First-principles data

Q: What does LDA + Kubo-Greenwood on PBEsol geometries give for random substitution of molybdenum by gallium in cubic Mo in Im-3m (c = 12.0/100 per lattice site, no phonons, direction-averaged)?
A: The residual resistivity ρ$_0$ is 80.1 μΩ cm and the specific residual resistivity of the defects ρ$_0$/c is 6.7 μΩ cm per % of sites.

Task: estimate the LDA + Kubo-Greenwood on PBEsol geometries result for random substitution of rhodium by tantalum in cubic Rh in Fm-3m (c = 2.9/100 per lattice site, no phonons, direction-averaged).
Answer: residual resistivity ρ$_0$ 7.7 μΩ cm and specific residual resistivity of the defects ρ$_0$/c 2.7 μΩ cm per % of sites

Q: What does r2SCAN + Kubo-Greenwood on PBEsol geometries give for randomly distributed V vacancies in cubic V$_3$Si in Pm-3n (defect concentration 6.2 per 100 sites overall, 8% on the V sublattice, FM starting configuration, frozen lattice, orientationally averaged, 1/ρ = 1/ρ_↑ + 1/ρ_↓) (remark: spin mixing could raise it; some moments ended antiparallel, which may not be the lowest order; this functional tends to overestimate metals' moments)?
A: The residual resistivity ρ$_0$ is 116 μΩ cm and the specific residual resistivity of the defects ρ$_0$/c is 19 μΩ cm per % of sites.

Q: What does PBEsol + Kubo-Greenwood give for O atoms dispersed at random in the lattice interstices of orthorhombic TiSi in Pnma (c = 12.0/100 per lattice site, no phonons, direction-averaged) (remark: not checked against measurements; may be somewhat high, as the method gives the perfect crystal a resistivity too; the host has few or slow carriers, so it may be off severalfold; a cell changed shape, which a film might not allow)?
A: The residual resistivity ρ$_0$ is 209 μΩ cm and the specific residual resistivity of the defects ρ$_0$/c is 17 μΩ cm per % of sites.

Q: What does r2SCAN + Kubo-Greenwood on PBEsol geometries give for randomly distributed Al vacancies in hexagonal Zr$_4$Al$_3$ in P6/mmm (6.2 defects per 100 lattice sites, i.e. 14% of the Al sublattice, static lattice, directionally averaged)?
A: The residual resistivity ρ$_0$ is 58.8 μΩ cm and the specific residual resistivity of the defects ρ$_0$/c is 9.5 μΩ cm per % of sites.

Task: estimate the r2SCAN + Kubo-Greenwood on PBEsol geometries result for non-crystalline Ru$_{24}$W$_{36}$C$_{40}$ (generated by the melt-quench method, ionic motion neglected) (remark: this method missed its lab check on glasses; some light atoms bonded to each other; not fully relaxed; a learned potential made the glass).
Answer: residual resistivity 178 μΩ cm

Q: What does r2SCAN + Kubo-Greenwood on PBEsol geometries give for randomly placed Ti atoms on W sites in WC in P-6m2 (2.9 per 100 lattice sites, or 6% of the W sites, atoms at rest, averaged over directions) (remark: over 15% unsure, as the sampled cells differ; the extrapolation to zero broadening is over 20% unsure)?
A: The residual resistivity ρ$_0$ is 34.1 μΩ cm and the specific residual resistivity of the defects ρ$_0$/c is 12 μΩ cm per % of sites.

Q: What does PBEsol + Kubo-Greenwood give for F atoms dispersed at random in the lattice interstices of cubic Nb in Im-3m (c = 6.0/100 per lattice site, no phonons, direction-averaged) (remark: not checked against measurements)?
A: The residual resistivity ρ$_0$ is 33.7 μΩ cm and the specific residual resistivity of the defects ρ$_0$/c is 5.6 μΩ cm per % of sites.

Q: What does r2SCAN + Kubo-Greenwood on PBEsol geometries give for randomly placed interstitial B atoms in RuAl in Pm-3m (6.1 per 100 lattice sites, atoms at rest, averaged over directions) (remark: not checked against measurements)?
A: The residual resistivity ρ$_0$ is 19.1 μΩ cm and the specific residual resistivity of the defects ρ$_0$/c is 3.1 μΩ cm per % of sites.

Task: estimate the r2SCAN + Kubo-Greenwood on PBEsol geometries result for randomly placed Sc atoms on Al sites in Sc2Al in P63/mmc (5.9 per 100 lattice sites, or 18% of the Al sites, atoms at rest, averaged over directions).
Answer: residual resistivity ρ$_0$ 168 μΩ cm and specific residual resistivity of the defects ρ$_0$/c 29 μΩ cm per % of sites

Q: What does LDA + Kubo-Greenwood on PBEsol geometries give for random substitution of tantalum by copper in cubic TaC in Fm-3m (12.0 defects per 100 lattice sites, i.e. 24% of the Ta sublattice, static lattice, directionally averaged) (remark: not fully relaxed)?
A: The residual resistivity ρ$_0$ is 133 μΩ cm and the specific residual resistivity of the defects ρ$_0$/c is 11 μΩ cm per % of sites.

Task: estimate the r2SCAN + Kubo-Greenwood on PBEsol geometries result for random substitution of nickel by niobium in orthorhombic NiSi in Pnma (12.0 defects per 100 lattice sites, i.e. 24% of the Ni sublattice, static lattice, directionally averaged) (remark: the lattice partly rebuilt itself on relaxing; a cell changed shape, which a film might not allow; not fully relaxed).
Answer: residual resistivity ρ$_0$ 213 μΩ cm and specific residual resistivity of the defects ρ$_0$/c 18 μΩ cm per % of sites

Q: What does LDA + Kubo-Greenwood on PBEsol geometries give for antisite disorder in LaSi2 in I41/amd (long-range order parameter 0.74, where 1 is ordered and 0 random, atoms at rest, averaged over directions) (remark: not checked against measurements; from only two cells; the lattice partly rebuilt itself on relaxing; a cell changed shape, which a film might not allow; not fully relaxed)?
A: The residual resistivity ρ$_0$ is 125 μΩ cm.

Q: What does r2SCAN + Kubo-Greenwood on PBEsol geometries give for random substitution of silicon by osmium in cubic OsSi in Pm-3m (defect concentration 6.1 per 100 sites overall, 12% on the Si sublattice, FM starting configuration, frozen lattice, orientationally averaged, 1/ρ = 1/ρ_↑ + 1/ρ_↓) (remark: spin mixing could raise it; spin-orbit coupling, which is left out, would probably raise it; this functional tends to overestimate metals' moments; relaxed without spin)?
A: The residual resistivity ρ$_0$ is 168 μΩ cm and the specific residual resistivity of the defects ρ$_0$/c is 27 μΩ cm per % of sites.

Q: What does PBEsol + Kubo-Greenwood give for random substitution of aluminum by zirconium in cubic Al in Fm-3m (c = 12.0/100 per lattice site, no phonons, direction-averaged)?
A: The residual resistivity ρ$_0$ is 67.1 μΩ cm and the specific residual resistivity of the defects ρ$_0$/c is 5.6 μΩ cm per % of sites.

Task: estimate the LDA + Kubo-Greenwood on PBEsol geometries result for disorder due to antisite defects in cubic Zr$_3$Al in Pm-3m (LRO parameter 0.74, ordered = 1, random = 0, no phonons, orientation-averaged) (remark: not checked against measurements).
Answer: residual resistivity ρ$_0$ 113 μΩ cm

Task: estimate the LDA + Kubo-Greenwood on PBEsol geometries result for randomly placed V atoms on W sites in W in Im-3m (6.0 per 100 lattice sites, atoms at rest, averaged over directions) (remark: the extrapolation to zero broadening is over 20% unsure; spin-orbit coupling, which is left out, would probably raise it).
Answer: residual resistivity ρ$_0$ 0.84 μΩ cm and specific residual resistivity of the defects ρ$_0$/c 0.14 μΩ cm per % of sites

Task: estimate the LDA + Kubo-Greenwood on PBEsol geometries result for randomly placed Co atoms on Si sites in Co2Si in Pnma (3.1 per 100 lattice sites, or 9% of the Si sites, begun with parallel moments, atoms at rest, averaged over directions, two spin channels in parallel) (remark: may be somewhat high, as the method gives the perfect crystal a resistivity too; spin mixing could raise it; unreliable and perhaps mostly an artifact, as the method gives even the perfect crystal a sizable resistivity; the host has few or slow carriers, so it may be off severalfold; functionals differ widely on it; any ferromagnetism of this host is weak, and may not be real).
Answer: residual resistivity ρ$_0$ 107 μΩ cm and specific residual resistivity of the defects ρ$_0$/c 34 μΩ cm per % of sites

Q: What does LDA + Kubo-Greenwood on PBEsol geometries give for C atoms dispersed at random in the lattice interstices of orthorhombic Ni$_2$Si in Pnma (c = 6.2/100 per lattice site, no phonons, direction-averaged) (remark: not checked against measurements)?
A: The residual resistivity ρ$_0$ is 72.7 μΩ cm and the specific residual resistivity of the defects ρ$_0$/c is 12 μΩ cm per % of sites.

Q: What does PBEsol + Kubo-Greenwood give for random substitution of aluminum by chlorine in cubic Al$_3$Sc in Pm-3m (2.9 defects per 100 lattice sites, i.e. 4% of the Al sublattice, static lattice, directionally averaged)?
A: The residual resistivity ρ$_0$ is 48.5 μΩ cm and the specific residual resistivity of the defects ρ$_0$/c is 17 μΩ cm per % of sites.

Q: What does LDA + Kubo-Greenwood on PBEsol geometries give for disorder due to antisite defects in cubic Ni$_3$Al in Pm-3m (long-range order 0.74, with 1 for full order and 0 for random, initialized ferromagnetically, frozen ions, averaged over directions, 1/ρ = 1/ρ↑ + 1/ρ↓) (remark: not checked against measurements; spin mixing could raise it; spin-orbit coupling, which is left out, would probably raise it; functionals differ widely on it; any ferromagnetism of this host is weak, and may not be real)?
A: The residual resistivity ρ$_0$ is 76.2 μΩ cm.

Q: What does r2SCAN + Kubo-Greenwood on PBEsol geometries give for random substitution of nitrogen by sulfur in cubic ZrN in Fm-3m (2.9 defects per 100 lattice sites, i.e. 6% of the N sublattice, static lattice, directionally averaged)?
A: The residual resistivity ρ$_0$ is 9.4 μΩ cm and the specific residual resistivity of the defects ρ$_0$/c is 3.3 μΩ cm per % of sites.

Q: What does LDA + Kubo-Greenwood on PBEsol geometries give for F atoms dispersed at random in the lattice interstices of tetragonal CuAl$_2$ in I4/mcm (c = 11.9/100 per lattice site, no phonons, direction-averaged) (remark: not checked against measurements; a cell changed shape, which a film might not allow)?
A: The residual resistivity ρ$_0$ is 42.3 μΩ cm and the specific residual resistivity of the defects ρ$_0$/c is 3.6 μΩ cm per % of sites.

Q: What does r2SCAN + Kubo-Greenwood on PBEsol geometries give for disorder due to antisite defects in trigonal Cu$_2$Al$_3$ in P-3m1 (LRO parameter 0.75, ordered = 1, random = 0, no phonons, orientation-averaged) (remark: not checked against measurements; a cell changed shape, which a film might not allow)?
A: The residual resistivity ρ$_0$ is 40.2 μΩ cm.